{"formula": "ilmenite-type zinc metatitanate", "sg": "R-3", "xc": "DFT-r2SCAN", "r2SCAN Boltzmann-transport lattice thermal conductivity κ_l along the best-conducting direction at room temperature [W/(m K)]": 6.54, "increase in κ_L from natural abundance to isotopically pure at room temperature in r2SCAN [%]": 0.87}
{"formula": "NaV2O4", "sg": "Pmmn", "xc": "r2SCAN+U", "computed direct band gap [eV]": 0.33}
{"formula": "Co3Ga2Ge", "sg": "Cmmm", "xc": "DFT-r2SCAN", "formation enthalpy [eV atom⁻¹]": -0.1}
{"formula": "CsCuZrS3", "sg": "Cmcm", "xc": "DFT-HSE06", "largest eigenvalue of the κ_l tensor at room temperature (HSE06 + BTE) [W/(m K)]": 3.47}